First-principles data

Within BLYP, Pb substituting for Fe in B2 CoFe (Pm-3m) (1 in 16) (remark: doubtful: it includes the strain energy of another functional's geometry) is found to have an energy of substitution of 2.37 eV.